Computed values

DFT-r2SCAN run on Au2 Ba2 Ir1 (Cmcm) finished: magnetic moment per atom = 0.00 μB per atom